| Compound | Space group | Method | Average volume per atom [Å^3/atom] |
|---|---|---|---|
| ZrIrSb | F-43m, cubic | DFT-r2SCAN | 21.1 |